Crystal; Symmetry; Theory; Remark; Photon energy at which the direct absorption coefficient reaches 1 μm⁻¹ [eV]; Theoretical absorption onset relative to the band gap [eV]; Photon energy at which the direct absorption coefficient reaches 10 μm⁻¹ [eV]; α_direct at λ = 589 nm [per μm]; Photovoltaic efficiency limit of a 0.5 μm film from direct optical transitions [%]
Dy1 K3 S6 Sm2; C2/m, no. 12; r2SCAN+rVV10 shifted to the HSE06 gap; 4f levels left out; 3.76; 0.59; 3.86; 0.00; 0.3
Fr2Li2P2S6; C2/m; r2SCAN+rVV10 shifted to the HSE06 gap; -; 3.94; 0.25; 4.67; 0.00; 0.1